First-principles data

At the DFT (PBEsol) level, a (10-10)-oriented film of AlK2F6 (roughly 10 angstroms thick, using the ordered phase's crystallographic axes, outermost potassium atoms replaced by rubidium) shows an average DOS within approximately ±0.2 eV of the Fermi level of 1.534 states/eV per atom.
At the DFT (PBEsol) level, tetragonal Fe2YBSi [I4mm] (remark: doubtful: it relaxed to a cell whose proportions differ from the given one's by over 8%) shows an elastic stiffness coefficient c13 of 106.2 GPa, an elastic stiffness coefficient c33 of 159.0 GPa, an elastic stiffness coefficient c44 of 115.6 GPa, a maximum local spin moment of 0.698 μ_B, a Poisson's ratio (Voigt–Reuss–Hill average) of 0.245 and a polycrystalline P-wave velocity of 6.393 km s⁻¹.
According to HSE06 hybrid DFT, Mg2CdZnTe4 [Cm] has a hole effective mass m_h* harmonically averaged over directions of 0.400 m_e.
According to PET-OMat-S (machine-learned potential), tetragonal Rh2YCa [P4/mmm] has an elastic stiffness coefficient c44 of 29.49 GPa, a Poisson's ratio (Voigt–Reuss–Hill average) of 0.303, a polycrystalline P-wave velocity of 4.299 km s⁻¹, a polycrystalline transverse sound velocity of 2.285 km s⁻¹ and a Θ_D (elastic) of 278.8 K.
At the PET-MAD-S 1.6 (machine-learned potential) level, In4S3Se3 [C2] shows a lowest q = 0 optical phonon frequency ν_opt (minus sign if imaginary) of 50.92 cm-1.
At the r2SCAN meta-GGA level, the (001) tetragonal Ni2Co surface [I41/amd] (10.3 Å slab) shows a workfunction of 4.7 eV.
According to MACE-MPA-0 (machine-learned potential), tetragonal CoIr2Ru [I4/mmm] has a ΔE_f of 0.0 eV/atom.
According to MACE-MPA-0 (machine-learned potential), the (100) monoclinic Ni4PdFe surface [C2/m] (11.3 Å slab) has a surface formation energy of 2.4 J/m^2.
According to MACE-MPA-0 (machine-learned potential), orthorhombic ordered ZrSe0.5S0.5 [Imma] has a G_Hill of 35.75 GPa, a VRH Young's modulus of 88.69 GPa, a maximum zone-centre vibrational frequency of the computational cell of 238.4 cm-1, a mixing enthalpy with respect to P4/nmm ZrS and P4/nmm ZrSe of 25.93 meV/atom, a Poisson's ratio (Voigt–Reuss–Hill average) of 0.240 and a polycrystalline P-wave velocity of 4.178 km s⁻¹.
At the PET-OMat-S (machine-learned potential) level, a neutral Ga vacancy (site 1 of 5) in Ga7AlSb8 [Pmm2] (32-atom cell, from the pure elements) shows a ΔE_f of 1.9 eV.
At the PBEsol+DMFT level, the (010) monoclinic FeMnS3 surface [P21/m] (6.5 Å slab) shows a calculated energy gap of 0.0 eV.
According to PBEsol+DMFT, Mn5FePt2Ni8 [P-1] has a calculated energy gap of 0.0 eV.
According to r2SCAN meta-GGA, Sc2InAlC [P4/mmm] has a lattice constant a of 4.609 Å and a c-axis lattice parameter of 4.003 Å.
According to r2SCAN+SOC, the neutral point defect In_Pt (site 2 of 3) in tetragonal InPt4La2Si3 [P-4m2] (calculated in a cell of 30 atoms) has an average DOS within approximately ±0.4 eV of the Fermi level of 0.454 states/eV per atom.
At the r2SCAN+SOC level, orthorhombic IrRuLaAsP [C2221] shows an average DOS within approximately ±0.4 eV of the Fermi level of 0.465 states/eV per atom.
According to r2SCAN+D3(BJ), rhombohedral MgCaSbI [R-3m] has a hole effective mass m_h* harmonically averaged over directions of 0.454 m_e.